Simulation summary

Compound  Space group  Theory  Energy of formation [eV per atom]
GeSr2Zn  No. 11  DFT-r2SCAN  -0.51
Ag4Hf  No. 87  DFT-r2SCAN  0.01
CaCu2F9  No. 150  DFT-r2SCAN  -2.10
Ce2O6Pa  No. 164  DFT-r2SCAN  -3.91
Y4Pd2Zn  R-3m  DFT-r2SCAN  -0.57
Sc2AuZn  P4/mmm  DFT-r2SCAN  -0.65
PtAu2  P-3m1  DFT-r2SCAN  0.01
H4KMgNa  No. 63  DFT-r2SCAN  -0.30
BaGeRh  No. 129  r2SCAN+rVV10  -0.76
CoGe2Hf2  No. 12  DFT-r2SCAN  -0.64
YScAgAl  F-43m  DFT-r2SCAN  -0.36
Ca2Rh2CuSi3  Amm2  DFT-r2SCAN  -0.82